Simulation summary

LAK predicts that Pt2Ge (I4/mmm) has a near-Fermi-level density of states (DOS, window half-width ≈ 0.2 eV) of 0.256 states/eV per atom and an average band velocity magnitude at EF of 10.87 10⁵ m/s.

r²SCAN predicts that trigonal HfWGaC (No. 164) has a phonon contribution to the basal-plane electrical resistivity at 300 K of 32.37 micro-ohm cm, a c-axis ρe-ph at 300 K of 112.2 micro-ohm cm, an EPC constant λ of 0.593 and an electron mean free path at 300 K of 6.200 nm.

LDA gives Bi3SbTe4I4 (P3m1) a formation energy from the elements of -0.5 eV per atom.

MACE-MPA-0 (machine-learned potential) predicts that cubic CaYCdAg (No. 216) has a Hill-averaged shear modulus GH of 23.69 GPa, a polycrystalline Young's modulus (Hill) of 60.64 GPa, an elastic stiffness coefficient c11 of 68.03 GPa, an elastic stiffness coefficient c12 of 34.81 GPa, an elastic stiffness coefficient c44 of 30.06 GPa and a νH of 0.280.

GGA-PBEsol predicts that hexagonal BaMgPH (No. 186) (-3% biaxial strain in (0001), no Poisson relaxation) has a total energy per atom referenced to zero strain of 16.86 meV/atom and a mean in-plane stress σ∥ (positive = tensile) of -4.201 GPa.

HSE gives rhombohedral Ba3Mg3AsP2H3 (No. 146) a min. optical phonon freq. at Γ (imag. as negative) of 69.23 1/cm.

WC gives tetragonal Rb2Na2SeTe (No. 99) a theoretical E_gap of 1.8 eV.

GGA-PBEsol gives orthorhombic ZrTi2Si6 (No. 21) a formation energy from the elements of -0.6 eV per atom.